DFT results

[DFT-PBEsol] CoSe, two-dimensional structure: work function = 4.4 eV
[hybrid DFT (HSE06)] Pt2Au(100) surface in I4/mmm, No. 139, slab thickness = 5.6 Å: work function = 5.4 eV
[hybrid DFT (HSE06)] NbCo2Al3(110) surface in P4/mmm, No. 123, slab thickness = 8.0 Å: work function = 4.5 eV
[MS0] Ta5Nb4Ru(101) surface in P4/mmm, No. 123, slab thickness = 9.5 Å: work function = 3.5 eV
[DFT-PBEsol] Nb2MoGe6 in C222, (001) surface, 13.4 Å film: work function = 4.1 eV
[hybrid DFT (HSE06)] PdSe, (11-20)-oriented film, t ≈ 11 Å, outermost Se atoms replaced with S: work function = 5.8 eV
[PBEsol+SOC] NpPd2Ge2(100) surface in I4/mmm, No. 139, slab thickness = 8.2 Å: work function = 4.1 eV
[DFT (r2SCAN)] HfTe(11-20) surface in P-6m2, No. 187, slab thickness = 9.2 Å: work function = 3.7 eV